| formula | space group | system | method | M_tot per cell [μ_B] | largest on-site spin moment [μ_B] |
|---|---|---|---|---|---|
| trigonal PbCo2F6 | P-31m | neutral Pb-on-Co antisite, 27 atoms per supercell | AM05 | 15 | 2.635 |